We ran HSE06 hybrid DFT on Mg3Hf2ZrO9 in Cmmm, No. 65 and found that its calculated direct gap E_g,dir is 2.425 eV.